DFT results

- tetragonal Y3ZrCu4 [#123]: DFT-r2SCAN formation energy -0.18 eV/atom
- orthorhombic La6BiS4 [#63]: r²SCAN+rVV10 formation energy -2.00 eV/atom
- BaIn3 [P63/mmc]: DFT-r2SCAN formation energy -0.49 eV/atom
- trigonal Th2CmO6 [#164]: DFT-r2SCAN formation energy -3.79 eV/atom
- orthorhombic Ni14ZnIn [#38]: DFT-r2SCAN formation energy 0.03 eV/atom
- monoclinic NdYb3S6 [#11]: r²SCAN+rVV10 formation energy -2.16 eV/atom
- Ni2Fe3Cr(PO4)6 [R3]: r²SCAN+U formation energy -2.11 eV/atom
- orthorhombic Rb2KCdF5 [#71]: DFT-r2SCAN formation energy -2.75 eV/atom